Calculated properties

compound & space group & system & functional & remark & result & experimental value \\
\hline
RbFe$_3$Te$_3$ & P2$_1$/m & (10$\bar{1}$) facet & r²SCAN & - & vacuum work function 3.46 eV & - \\
LaNiGa$_2$ & I4$_1$/amd & - & r²SCAN & - & net spin moment 0.00 μ_B/atom & - \\
Cu$_{10}$Si$_3$ & P$\bar{4}$3m & - & r²SCAN & - & calculated density 7.82 g/cm^3; energy relative to the most stable decomposition products 66 meV/atom; E$_{coh}$ per atom 4.08 eV atom⁻¹; density of states at the Fermi energy 0.15 per eV per atom & - \\
ScNb$_4$C$_4$N & P4/nmm & - & r²SCAN & - & bulk modulus B 288 GPa & - \\
Na$_3$Se$_4$ & P$\bar{6}$m2 & - & r2SCAN+rVV10 & the magnetic order is undecided & net spin moment 0.00 μ_B/atom & - \\
Ca$_4$DyO$_5$ & P6$_3$/mmc & - & r²SCAN & - & ΔE$_f$ -3.19 eV atom⁻¹ & - \\
ScTaRu2 & Fm-3m & - & Meep, on r2SCAN & - & 365 nm extinction ratio as a wire-grid polarizer 46.9 dB; pass-axis transmittance of the wire grid at 365 nm 61 % & - \\
Al$_2$TeO$_6$ & P$\bar{3}$1m & (10$\bar{1}$2) facet & r²SCAN & may be polar & surface formation energy 1.93 J/m^2 & - \\
La2O3 & P-3m1 & temperature: 300 & Boltzmann equation in PET-MAD, on a structure that the potential relaxed and DFT didn't & - & average lattice thermal conductivity at 300 K from the Boltzmann transport equation with a machine-learned potential 3.02 W/m·K; lattice contribution to the thermal conductivity at 300 K, maximum over all directions (Boltzmann transport, machine-learnt potential) 3.23 W/m·K; κ$_L$ along the lowest-κ direction at 300 K (MLIP, BTE) 2.61 W/m·K; anisotropy factor κ$_{lat}$(max)/κ$_{lat}$(min) at T = 300 K from the BTE with MLIP force constants 1.24; average isotopically pure lattice thermal conductivity at 300 K (BTE, machine-learning potential) 3.02 W/m·K; MLIP-BTE average phonon linewidth normalized by frequency at 300 K 4.77 % & - \\
InS & P2/m & - & HSE06 & - & calculated E$_{gap}$ 2.22 eV & InS (β, orthorhombic, Pnnm): band gap 2.07 eV (indirect) \\
Zn$_3$BeSi$_2$O$_8$ & C2 & - & r²SCAN & - & calculated E$_{gap}$ 3.63 eV & - \\
SrOs$_2$O$_6$ & P$\bar{3}$1m & - & r²SCAN & - & calculated E$_{gap}$ 1.11 eV & - \\